DFT results

When tetragonal dizirconium silicide in I4/mcm is calculated with MS-PBEl, the mean density of states in a window of roughly ±0.4 eV centred on E_F is 0.570 states/eV per atom.